{"formula": "monoclinic Ga2O3", "case": "N–N complex (N_O–N_O), charge -1, spin 1/2, on the O site with 3 Ga at a mean 1.87 Å and the O site with 3 Ga at a mean 1.87 Å, about C2h symmetry, nucleus: O with 3 Ga at 1.86 to 1.94 Å, 3.07 Å from the atom with the most spin, mean of 4 alike", "xc": "hybrid DFT (HSE06)", "remark": "this charge is never the stable one", "¹⁷O HFC principal value Aii (lowest in magnitude) [MHz]": -0.27, "¹⁷O HFC principal value Aii (second largest in magnitude) [MHz]": -0.29, "¹⁷O A-tensor eigenvalue of largest magnitude [MHz]": -3.61, "core-polarisation term of the isotropic ¹⁷O HFCC [MHz]": 0.76}